rev-vdW-DF2 predicts that the crystal-to-vapor transition 1/2 Mo2Cl10 → MoCl5 (molecular crystal, space group P-1, 1 formula unit per primitive cell) (remark: this method missed its lab check on differences between like compounds; the crystal has an imaginary mode; the crystal's electronic state is unsure) has a zero-point energy contribution to the sublimation enthalpy of -2.3 kJ mol⁻¹.
harmonic transition-state theory on r2SCAN+rVV10//rev-vdW-DF2 gives the reaction MoCl5* + SiCl3* → MoCl4* + SiCl4* on Si-terminated tetragonal MoSi2(112) (remark: the same calculation in rev-vdW-DF2 missed its lab check on barriers; a lower path, on which other bonds change too, may exist; further bonds break past the saddle) a log10(kf/s⁻¹) at 200 °C, per site at unit coverages of -4.9, a log10(kf/s⁻¹) at 300 °C, per site at unit coverages of -1.8, a log10(kf/s⁻¹) at 400 °C, per site at unit coverages of 0.3 and a log10(k_rev/s⁻¹) at 300 °C, per site at unit coverages of 5.1.
transition-state theory on rev-vdW-DF2//r2SCAN+rVV10 gives the reaction NH2* + BuSH → SBu* + NH3 (BuSH = butanethiol) on silicon (100)-(2×1) surface in which every dimer carries one NH2 group and one hydrogen atom (NH2 always on the same side of the row) (1.18 nm² cell, gas at 10 Pa) (remark: this method missed its lab check on sticking probabilities) an Arrhenius activation energy at 250 °C, relative to the adsorbed state of 0.49 eV, a log k (base 10, k in s⁻¹) for the surface reaction from the adsorbed state at 250 °C of 5.5, a log10 of the reverse rate constant in s⁻¹ at 250 °C of 5.0 and a log10 of the reaction probability at 250 °C of -7.0.
rev-vdW-DF2 predicts that the band of the bend of OH bonded to Si (the lower in wavenumber of 2 such; one mode per cell) at the reacting site after the step O-HfCl3* + NH3 → O-HfCl2(NH2)* + HCl (earlier: HfCl4 binds at O-H and loses Cl as HCl) on α-cristobalite SiO2(101) with 4.9 single silanols per nm² (1.6 nm² cell) (remark: such values missed their lab check in r2SCAN+rVV10; the product may have lower forms; less sure, as it couples to atoms that were held) has a ν̃_harm of 854 cm⁻¹.
optB88-vdW//rev-vdW-DF2 predicts that Ta(N(CH3)2) adspecies on the Si-terminated (10-12) surface of TaSi2 (remark: the same calculation in rev-vdW-DF2 missed its lab check) has a formation energy relative to Ta(s), CH4(g), NH3(g) and H2(g) of 0.84 eV.
DFT (PBEsol) gives the {100}-microfaceted close-packed step (A step) on the (111) surface of Pb (Fm-3m) (unreconstructed, one layer high, from the vicinal (223) surface with terraces 14.1 Å wide) (remark: rough, as it depends on the slab's thickness; such dipoles came out smaller than the few measured ones) a step-edge dipole p_step per unit cell along the step (positive if the work function drops) of -0.016 D.
r2SCAN+SOC gives AuBe5 (F-43m) (r2SCAN structure) a Fermi velocity averaged over the Fermi surface of 9.20 ×10⁵ m/s.
scalar-relativistic r2SCAN predicts that an isolated pair of neutral Rh and Re atoms (lowest electronic state found, classical scattering by the repulsive part of the potential, Rh striking Re at rest, by laboratory energy) (remark: not checked against measurements) has a stopping cross section due to elastic nuclear collisions at 155 eV of 341 eV Å², a stopping cross section due to elastic nuclear collisions at 466 eV of 700 eV Å², a stopping cross section due to elastic nuclear collisions at 1553 eV of 1400 eV Å² and a stopping cross section due to elastic nuclear collisions at 4658 eV of 2390 eV Å².
r2SCAN+rVV10 predicts that a free-standing (010) film of 6 cation layers cut from polar orthorhombic (Pca21) Hf0.5Zr0.5O2 (polar axis c, Hf and Zr in alternate planes, with 4 H2O taken up on each face per 27 Å² cell) (remark: not checked against measurements) has an avg. bond length (cation layer no. 1 from the surface, top/bottom avg.) of 2.132 Å, an avg. bond length (cation layer no. 2 from the surface, top/bottom avg.) of 2.141 Å and an avg. bond length (cation layer no. 3 from the surface, top/bottom avg.) of 2.140 Å.
harmonic transition-state theory on optB88-vdW//rev-vdW-DF2 predicts that the MoOCl4 + B → MoOCl3 + BCl reaction with all species adsorbed on Mo(110) (remark: the same calculation in rev-vdW-DF2 missed its lab check on barriers; the barrier may be far too high, as the path may not begin at the reactant's lowest pose) has a log10(kf/s⁻¹) at 200 °C, per site at unit coverages of 5.3, a log10(kf/s⁻¹) at 300 °C, per site at unit coverages of 6.6, a log10(kf/s⁻¹) at 400 °C, per site at unit coverages of 7.6 and a log10(k_rev/s⁻¹) at 300 °C, per site at unit coverages of 2.7.
HSE06 ΔSCF gives a Zr atom (bonded to 7 O at 2.09 to 2.64 Å and 1 H at 2.15 Å; bonded to the added H; 3.6 Å into the orthorhombic Hf0.5Zr0.5O2 from the interface) at interstitial H (charge -1; 4.1 Å into the orthorhombic Hf0.5Zr0.5O2 from the interface) in a stack of orthorhombic Hf0.5Zr0.5O2(100) slab supported on non-crystalline SiO2 (remark: atoms' shifts narrowly missed their lab check; one small model of the interface; the alloy is an ordered stand-in) a core-level Zr 3d binding-energy shift (relative to the mean line inside the orthorhombic Hf0.5Zr0.5O2 without the defect) of -0.27 eV.
hybrid DFT (HSE06) predicts that a substitutional nitrogen impurity (N_O) in an amorphous oxide of In and Zn in the atomic ratio 5:1 (at an O site originally bonded to In at 2.08 Å, In at 2.13 Å, In at 2.17 Å, In at 2.27 Å, Fermi level at the conduction band minimum, against ½N2 and ½O2) (remark: a learned potential made the glass; not checked against measurements, and a related check on crystals missed; one site in one model) has a formation energy at charge +1 of 5.42 eV and a formation energy at charge -1 of 4.32 eV.
binary-encounter-Bethe (BEB) theory on Hartree-Fock orbitals with an ωB97M-V threshold predicts that gaseous Ni(CO)2(NCMe) (name: (acetonitrile)dicarbonylnickel) (remark: not checked against measurements; its ionization threshold is unsure; Hartree-Fock's electronic state may differ from DFT's) has a Maxwellian-averaged ionization rate coefficient at an electron temperature of 2 eV of 4.7e-16 m³/s, a Maxwellian-averaged ionization rate coefficient at an electron temperature of 3 eV of 2.6e-15 m³/s, a Maxwellian-averaged ionization rate coefficient at an electron temperature of 5 eV of 1.5e-14 m³/s and a Maxwellian-averaged ionization rate coefficient at an electron temperature of 10 eV of 8e-14 m³/s.
HSE06 on r2SCAN geometries gives an O atom (bonded to 1 In and 3 Zn; 2.71 Å from the defect) at an O vacancy holding one H (charge -1; as H on metal; the missing O was bonded to 1 In, 1 Ga and 2 Zn; nearest metals Zn at 2.0 Å, Ga at 2.0 Å, In at 2.1 Å, Zn at 2.3 Å and Zn at 3.4 Å) in In-Ga-Zn oxide (amorphous, 1:1:2 metal atomic ratio) (remark: such values missed their lab check; a learned potential made the glass; it may ionize in a larger cell; metals trap two of the electrons, and in HSE06 such forms are almost never as stable as charge +1) an oxygen-17 quadrupolar coupling C_Q of 5.48 MHz.
B2GP-PLYP-D3(BJ)//ωB97X-D3(BJ) predicts that the gas-phase DEA process e⁻ + Sc(SH) → Sc + SH⁻ (remark: not checked against measurements; a ground state's spin is unsure) has a thermochemical threshold at 0 K of 0.99 eV.
ωB97X-D3(BJ) predicts that gaseous ZnMe(NHMe)⁺ (doublet, cation of: methyl(methylamido)zinc) has a ZPVE of 2.407 eV.
ωB97M-V//ωB97X-D3(BJ) gives the SnF⁺ + O + 2e⁻ channel in electron ionization of gaseous SnOF (remark: not checked against measurements) a thermochemical threshold at 0 K of 10.66 eV.
rev-vdW-DF2 predicts that the reaction between RuF5 and SiI3 adsorbates giving surface-bound RuF4 and SiFI3 on the (110) face of CsCl-type RuSi terminated by both ruthenium and silicon (remark: this method puts whole depositions too far uphill) has a reaction energy relative to isolated adsorbed species, without coadsorbate interactions of 0.21 eV.
ωB97M-V//ωB97X-D3(BJ) gives the gas-phase dissociation WSF → WS + F (remark: not checked against measurements; a ground state's spin is unsure) a ΔE_diss(0 K) of 5.95 eV.
ωB97M-V without VV10//ωB97X-D3(BJ) predicts that gaseous IrHF3 (name: trifluorohydridoiridium) has a total dipole moment of 1.01 D.
PW6B95-D3(BJ)//ωB97X-D3(BJ) gives the gas-phase ligand exchange Ti(N(CH3)2)4 + AlH(CH3)2 → TiH(N(CH3)2)3 + Al(N(CH3)2)(CH3)2 (remark: not checked against measurements) a ΔHr(T = 298 K) of -1.6 kJ mol⁻¹.
optB88-vdW//r2SCAN+rVV10 predicts that the reaction O-H* + Ru(EtCp)2 → O-Ru(EtCp)* + EtCpH (Ru(EtCp)2 = bis(ethylcyclopentadienyl)ruthenium) at a full inhibitor layer of butanethiol (bound by BuSH + OH* → C4H9S* + H2O; 2.7 per nm²) on amorphous TiO2 with 4.1×10¹⁴ OH/cm² (1.46 nm² cell) (remark: not checked against measurements; one patch of a glass that a learned potential made) has a reaction energy from the separated reactants to the adsorbed products of 0.33 eV.
scalar-relativistic PBE0 gives an isolated neutral Cd–Lu atom pair (lowest electronic state found, relative to the separate atoms) (remark: not checked against measurements) a V(r = 0.4 Å) of 7655.3 eV, a V(r = 0.45 Å) of 5289.9 eV, a V(r = 0.5 Å) of 3719.8 eV, a V(r = 0.6 Å) of 1990.7 eV, a V(r = 0.7 Å) of 1135.2 eV and a V(r = 0.8 Å) of 662.9 eV.
DFT (PBEsol) gives tetragonal P42/nmc Hf0.5Zr0.5O2 with Sm substituting 12.5% of the cation sites and charge-compensating vacancies on 3.12% of the O sites (stress-free, one quasi-random Hf14Zr14Sm4O62 cell) (remark: not checked against measurements; the tetragonal cell is distorted, and is tetragonal only on average; nearer to cubic than to tetragonal) a ⟨ε∞⟩ of 5.26.